Compound; Case; Theory; Remark; Result
OH-terminated amorphous SiO₂ (4.1 OH nm⁻²); "reaction [C11H19O2]* + Ru(tmm)(CO)3 → [C11H19O2]Ru(tmm)(CO)2* + CO (Ru(tmm)(CO)3 = tricarbonyl(trimethylenemethane)ruthenium) at a full inhibitor layer of 2,2,6,6-tetramethyl-3,5-heptanedione (enol) (bound by Hthd + OH* → C11H19O2* + H2O; 1.4 per nm²), 1.45 nm² cell, gas at 10 Pa"; transition-state theory on rev-vdW-DF2//r2SCAN+rVV10; "not checked against measurements; an unconfirmed saddle; one patch of a glass that a learned potential made; the reference layer relaxed to a lower form; the slab has a lower form; with estimated vibrations"; "log10 of the net rate per site in s⁻¹ at 150 °C, ignoring competing reactions -25.5; log10 of the net rate per site in s⁻¹ at 250 °C, ignoring competing reactions -21.0; log10 of the net rate per site in s⁻¹ at 350 °C, ignoring competing reactions -17.9"
OH-terminated amorphous Al₂O₃ (7.2 OH nm⁻²); "reaction Mo(MeCp)(CO)2(NO) → Mo(MeCp)(CO)(NO)* + CO (Mo(MeCp)(CO)2(NO) = dicarbonyl(methylcyclopentadienyl)(nitrosyl)molybdenum) at a full inhibitor layer of (dimethylamino)trimethylsilane (bound by SiMe3(NMe2) + H* → SiC3H9* + C2H7N; 2.7 per nm²), 1.11 nm² cell, gas at 10 Pa"; transition-state theory on optB88-vdW//r2SCAN+rVV10; "not checked against measurements; an unconfirmed saddle; one patch of a glass that a learned potential made; the slab has a lower form; with estimated vibrations"; "log10 of the net rate per site in s⁻¹ at 150 °C, ignoring competing reactions -24.0; log10 of the net rate per site in s⁻¹ at 250 °C, ignoring competing reactions -19.9; log10 of the net rate per site in s⁻¹ at 350 °C, ignoring competing reactions -17.1"
bare (0001) face of ruthenium; "reaction HfCp(NMe2)3 → Hf(C5H5)(NMe2)2* + NMe2* (HfCp(NMe2)3 = (cyclopentadienyl)tris(dimethylamido)hafnium) at a full inhibitor layer of thiophene (bound by thiophene → C4H4S*; 2.5 per nm²), less one molecule per cell,, 1.57 nm² cell, gas at 10 Pa"; transition-state theory on optB88-vdW//r2SCAN+rVV10; "not checked against measurements; no saddle was found; the product can fall back, so it assumes a further step that takes 1 s; the products lie above the transition state; with estimated vibrations"; "log10 of the net rate per site in s⁻¹ at 150 °C, ignoring competing reactions -17.4; log10 of the net rate per site in s⁻¹ at 250 °C, ignoring competing reactions -18.0; log10 of the net rate per site in s⁻¹ at 350 °C, ignoring competing reactions -18.4"
a-Si₃N₄ with an areal density of 4.3 per nm² for NH₂ and 4.3 per nm² for NH; reaction N-H* + HfCp2Cl2 → N-Hf(C5H5)Cl2* + CpH (HfCp2Cl2 = dichlorobis(cyclopentadienyl)hafnium), 1.16 nm² cell, gas at 10 Pa; transition-state theory on rev-vdW-DF2//r2SCAN+rVV10; "this method missed its lab check on sticking probabilities; a higher saddle may lie on the way; its edge-sharing tetrahedra may be unusually reactive; one patch of a glass that a learned potential made; the adsorbed and transition states count from slightly different forms of the surface; the slab has a lower form; with estimated vibrations"; "log10 of the net rate per site in s⁻¹ at 150 °C, ignoring competing reactions -12.7; log10 of the net rate per site in s⁻¹ at 250 °C, ignoring competing reactions -10.7; log10 of the net rate per site in s⁻¹ at 350 °C, ignoring competing reactions -9.4; log10 of the net rate per site in s⁻¹ at 450 °C, ignoring competing reactions -8.4"
OH-terminated amorphous HfO₂ (6.7 OH nm⁻²); "reaction O-H* + Hf(MeCp)2Me2 → O-Hf(MeCp)2Me* + CH4 (Hf(MeCp)2Me2 = dimethylbis(methylcyclopentadienyl)hafnium) at a full inhibitor layer of butanethiol (bound by BuSH + OH* → C4H9S* + H2O; 3.3 per nm²), less one molecule per cell,, 1.19 nm² cell, gas at 10 Pa"; transition-state theory on r2SCAN+rVV10; "not checked against measurements; one patch of a glass that a learned potential made; with estimated vibrations"; "log10 of the net rate per site in s⁻¹ at 150 °C, ignoring competing reactions 2.5; log10 of the net rate per site in s⁻¹ at 250 °C, ignoring competing reactions 1.5; log10 of the net rate per site in s⁻¹ at 350 °C, ignoring competing reactions 0.8"
bare W(110); "reaction MoCl5 → MoCl4* + Cl* at a full inhibitor layer of aniline (bound by aniline → C6H6N* + ½ H2; 2.0 per nm²), 1.48 nm² cell, gas at 10 Pa"; transition-state theory on rev-vdW-DF2//r2SCAN+rVV10; "not checked against measurements; an unconfirmed saddle; its electronic state is in doubt; other bonds change too; with estimated vibrations"; "log10 of the net rate per site in s⁻¹ at 250 °C, ignoring competing reactions 4.1; log10 of the net rate per site in s⁻¹ at 400 °C, ignoring competing reactions 4.1; log10 of the net rate per site in s⁻¹ at 550 °C, ignoring competing reactions 4.0"
TiN(111), with a full layer of O in the places of the next N, and H on one O in three, carrying the product of Mo(CO)6 → Mo(CO)5* + CO; reaction Mo(CO)5* + H2 → Mo(CO)5(H2) (which leaves the surface), 0.93 nm² cell, gas at 10 Pa; transition-state theory on optB88-vdW//r2SCAN+rVV10; "not checked against measurements; a structure isn't fully relaxed; the precursor's own reaction is doubtful"; "log10 of the net rate per site in s⁻¹ at 150 °C, ignoring competing reactions -5.4; log10 of the net rate per site in s⁻¹ at 250 °C, ignoring competing reactions -3.6; log10 of the net rate per site in s⁻¹ at 350 °C, ignoring competing reactions -2.4; log10 of the net rate per site in s⁻¹ at 450 °C, ignoring competing reactions -1.5"